Compound  System  Method  Remark  Activation barrier [eV]
otherwise unpassivated Si(001)-(2×1)  reaction Br* + H* → HBr(g) (recombinative desorption) at facing atoms of two dimer rows (Si-Br and Si-H), slab model with a 2.36 nm² lateral cell  RPBE//r²SCAN+rVV10  r2SCAN+rVV10 missed its lab check on barriers; a spin crossing wasn't calculated; a state with two lone dangling bonds may have a lower, spin-polarized form; no saddle was found  1.99